formula, space group, case, method, result, lab value
BaSi, Cmcm, at 1.5 GPa, PBEsol, lowest zone-center optical phonon frequency (negative if imaginary) 76.77 cm^-1, -
wurtzite BP, -, -1.5% uniaxial strain along [11-20], PBE, lowest zone-center optical phonon frequency (negative if imaginary) 215.4 cm^-1, -
1T-TaS2, -, -, PBE+D3(BJ), lowest zone-center optical phonon frequency (negative if imaginary) 228.5 cm^-1, -
high quartz (SiO2), -, +0.8% biaxial strain in the (0001) plane, non-SCC DFTB (tight binding), lowest zone-center optical phonon frequency (negative if imaginary) -36.88 cm^-1, -
NbInS2, P-6m2, -, MACE-MPA-0 (machine-learned potential), lowest zone-center optical phonon frequency (negative if imaginary) 20.60 cm^-1, -
1T-HfSe2, P-3m1, +2.4% shear strain between [11-20] and [0001], MACE-MPA-0+D3(BJ) (machine-learned potential), lowest zone-center optical phonon frequency (negative if imaginary) 120.9 cm^-1, -
RbSbF6, R-3, on the lattice of RbAsF6, r2SCAN, lowest zone-center optical phonon frequency (negative if imaginary) 92.95 cm^-1; direction-averaged optical dielectric constant 2.085; direction-averaged n(0) 1.444; Δn (ne − no) 0.014, -
SrAlSn, P-6m2, -, PET-OMat-S (machine-learned potential), lowest zone-center optical phonon frequency (negative if imaginary) -49.45 cm^-1, -
Ta3W3Al2C4, P-3m1, -, PBE, lowest zone-center optical phonon frequency (negative if imaginary) 44.34 cm^-1, -
AlN, -, -1% biaxial strain in the (0001) plane, PBE, lowest zone-center optical phonon frequency (negative if imaginary) 232.2 cm^-1; direction-averaged optical dielectric constant 4.539, unstrained AlN (P63mc): electronic permittivity 4.6
TiTe2, -, freestanding sheet, PBE, lowest zone-center optical phonon frequency (negative if imaginary) 92.39 cm^-1, -
GeBiSbTe4, I-4m2, -, SevenNet-0 (machine-learned potential), lowest zone-center optical phonon frequency (negative if imaginary) -81.04 cm^-1, -
SrCaRu2O6, P4/mmm, -, MACE-MPA-0 (machine-learned potential), lowest zone-center optical phonon frequency (negative if imaginary) -107.8 cm^-1, -
NbW2CN2, P-6m2, -, PET-OMAD-S (machine-learned potential), lowest zone-center optical phonon frequency (negative if imaginary) 137.9 cm^-1, -
InAl2B2N5, R3m, -, PET-OMat-S (machine-learned potential), lowest zone-center optical phonon frequency (negative if imaginary) 87.30 cm^-1, -
Ge2Sc2Te5, P-3m1, -, LDA, lowest zone-center optical phonon frequency (negative if imaginary) 38.67 cm^-1, -
Ga2TeSe, P-6m2, +1.2% biaxial strain in the (0001) plane, LDA, lowest zone-center optical phonon frequency (negative if imaginary) 17.78 cm^-1, -
In4ScSbAs5N, P3m1, -, PET-OMat-S (machine-learned potential), lowest zone-center optical phonon frequency (negative if imaginary) 20.07 cm^-1, -
CO2, P3121, -, PBEsol, lowest zone-center optical phonon frequency (negative if imaginary) 199.2 cm^-1; direction-averaged optical dielectric constant 3.485; direction-averaged n(0) 1.867; Δn (ne − no) 0.045, "CO2 (solid, Pa-3): refractive index 1.41 (at 589 nm)"
InAlNSb, P3m1, -, PBEsol, lowest zone-center optical phonon frequency (negative if imaginary) 60.54 cm^-1, -
TiCuAl2, R3m, -, EAM (force field), lowest zone-center optical phonon frequency (negative if imaginary) 85.82 cm^-1, -
In2AsP, P-4m2, -2.4% biaxial strain in the (001) plane, r2SCAN, lowest zone-center optical phonon frequency (negative if imaginary) 57.69 cm^-1, -
WC3O8, C2, -, LDA, lowest zone-center optical phonon frequency (negative if imaginary) 133.5 cm^-1, -
SiGe5Sb8, Pm, -, PET-OMat-S (machine-learned potential), lowest zone-center optical phonon frequency (negative if imaginary) -58.44 cm^-1, -